Calculated properties

Compound & Symmetry & System & Method & Remark & Result \\
\hline
an NbOI2-type monolayer of TaOClI (Cl and I on alternate bridges, with the metals paired across Cl) & - & relaxed from a polar start & PBEsol with spin-orbit coupling & not checked against measurements; it has no polar well & calculated E_gap 0.78 eV \\
IrSi & Pnma & I migration by the interstitial mechanism, at rest I takes a site of Si and pushes that atom out, at the highest saddle for diffusion in three dimensions, I next to 4 Ir and 4 Si, host Ir/Si displaced off the lattice sites & r2SCAN & - & shortest I-Ir interatomic distance 2.44 Å; shortest I-Si interatomic distance 2.65 Å; off-center displacement of I from the vacancy at the nearest ideal Si site 1.12 Å; separation between the iodine atom and the closest vacant iridium lattice site 1.3 Å \\
O dangling bond on a single Si near the SiO2/Si(001) interface (model 3) & - & 5.3 Å into the amorphous SiO2 from interface 1, total charge 0, reaction: O-H → bare O + H on a nearby anion & HSE06 + transition-state theory with a kT/h prefactor & one path at one site in one model; not checked against measurements & log10 of the ZPE-corrected forward rate constant in s⁻¹ at 125 °C -22.8; log10 of the ZPE-corrected forward rate constant in s⁻¹ at 400 °C -8.0; log10(k_rev/s⁻¹) with zero-point energy correction at 125 °C 8.5; log10(k_rev/s⁻¹) with zero-point energy correction at 400 °C 10.5 \\
thermal ALD of NiSi on Ni/Si-terminated NiSi(111) from Ni(CH2CHCH2)Cp, then SiH3N(CH3)2 & - & doses: 10 Pa for 2 s then 100 Pa for 10 s, with 5 s purges & a mean-field microkinetic model on optB88-vdW//rev-vdW-DF2 (worse than guessing on published processes) & this model missed its lab check; the model has no sink for the precursor's carbon, so any that stays limits growth; no growth of NiSi, with solid C favoured; that may be false, as this functional puts deposition too far uphill & net per-cycle Ni growth at 300 °C 0.020 atoms/nm²; net per-cycle Si growth at 300 °C 0.041 atoms/nm² \\